WIr$_{11}$(0001) surface (P$\bar{3}$m1, no. 164)
functional: r2SCAN meta-GGA
work function φ: 5.40 eV